First-principles data

Compound	System	Method	Remark	Effective coordination number of O	Mean bond length of O [Å]
rock salt Zn0.67Mg0.33O with Ce on 2.08% of the cation sites and compensating vacancies on 2.08% of the cation sites	stress-free, one quasi-random Zn30Mg16CeO48 cell	r²SCAN+rVV10	-	5.8	2.119
HfO2, tetragonal, S.G. P42/nmc, cation sites 6.25% Ba and 12.5% Ta	stress-free, Hf26Ta4Ba2O64 SQS supercell, one configuration	r²SCAN+rVV10	the tetragonal cell is distorted, and is tetragonal only on average	3.1	2.112